Simulation summary

Ru(0001) (clean surface), reaction SiMe2(C2H4CF3)(NMe2) → C7H15F3NSi* + H* (by C-H scission; SiMe2(C2H4CF3)(NMe2) = (dimethylamino)dimethyl(3,3,3-trifluoropropyl)silane), A = 1.01 nm², P = 10 Pa by transition-state theory on r2SCAN+rVV10 (remark: this method missed its lab check on sticking probabilities; assumes that the H is carried off; crowded by its periodic images) => log10 of the net rate per site in s⁻¹ at 150 °C, for this reaction in the absence of competing ones 4.3, log10 of the net rate per site in s⁻¹ at 250 °C, for this reaction in the absence of competing ones 4.2, log10 of the net rate per site in s⁻¹ at 350 °C, for this reaction in the absence of competing ones 4.2, log10 of the net rate per site in s⁻¹ at 450 °C, for this reaction in the absence of competing ones 4.1
amorphous SiO2 film surface with an areal OH density of 4.1/nm², reaction RuCpEt(CO)2 → Ru(C5H5)Et(CO)* + CO (RuCpEt(CO)2 = dicarbonyl(cyclopentadienyl)(ethyl)ruthenium), A = 1.45 nm², P = 10 Pa by transition-state theory on r2SCAN+rVV10 (remark: this method missed its lab check on sticking probabilities; one patch of a glass that a learned potential made; the slab has a lower form; with estimated vibrations) => log10 of the net rate per site in s⁻¹ at 150 °C, for this reaction in the absence of competing ones -17.3, log10 of the net rate per site in s⁻¹ at 250 °C, for this reaction in the absence of competing ones -14.1, log10 of the net rate per site in s⁻¹ at 350 °C, for this reaction in the absence of competing ones -12.0, log10 of the net rate per site in s⁻¹ at 450 °C, for this reaction in the absence of competing ones -10.4
W(110) (clean surface), reaction Hf(NMe2)4 → C8H23HfN4* + H* (by C-H scission; Hf(NMe2)4 = tetrakis(dimethylamido)hafnium) at a full inhibitor layer of trimethoxy(propyl)silane (bound by Si(nPr)(OMe)3 → SiC5H13O2* + CH2O* + ½ H2; 2.0 per nm²), less one molecule per cell,, A = 1.48 nm², P = 10 Pa by transition-state theory on rev-vdW-DF2//r2SCAN+rVV10 (remark: not checked against measurements; the reference layer relaxed to a lower form; with estimated vibrations) => log10 of the net rate per site in s⁻¹ at 150 °C, for this reaction in the absence of competing ones 4.1, log10 of the net rate per site in s⁻¹ at 250 °C, for this reaction in the absence of competing ones 4.1, log10 of the net rate per site in s⁻¹ at 350 °C, for this reaction in the absence of competing ones 3.5
non-crystalline Si3N4 with 4.3 surface NH2 and 4.3 surface NH per square nanometer, reaction NH2* + benzaldehyde → N=C7H6* + H2O, A = 1.16 nm², P = 10 Pa by transition-state theory on rev-vdW-DF2//r2SCAN+rVV10 (remark: this method missed its lab check on sticking probabilities; its edge-sharing tetrahedra may be unusually reactive; one patch of a glass that a learned potential made; the saddle may be that of another motion; the slab has a lower form; with estimated vibrations) => log10 of the net rate per site in s⁻¹ at 150 °C, for this reaction in the absence of competing ones -13.3, log10 of the net rate per site in s⁻¹ at 250 °C, for this reaction in the absence of competing ones -11.4, log10 of the net rate per site in s⁻¹ at 350 °C, for this reaction in the absence of competing ones -10.1, log10 of the net rate per site in s⁻¹ at 450 °C, for this reaction in the absence of competing ones -9.1
amorphous HfO2 film surface with an areal OH density of 6.7/nm², reaction MoCl5 → MoCl4* + Cl*, A = 1.19 nm², P = 10 Pa by transition-state theory on ωB97M-V//r2SCAN+rVV10 (remark: r2SCAN+rVV10 missed its lab check on sticking probabilities; includes a rearrangement of the surface; one patch of a glass that a learned potential made; other bonds change too) => log10 of the net rate per site in s⁻¹ at 150 °C, for this reaction in the absence of competing ones 4.2, log10 of the net rate per site in s⁻¹ at 250 °C, for this reaction in the absence of competing ones 4.1, log10 of the net rate per site in s⁻¹ at 350 °C, for this reaction in the absence of competing ones 4.1, log10 of the net rate per site in s⁻¹ at 450 °C, for this reaction in the absence of competing ones 4.1